DFT results

PtV₂Ti (P4₂/mmc, #131) / DFT-r2SCAN / root-mean-square Fermi speed ⟨v_F²⟩^(1/2): 2.67 10⁵ m/s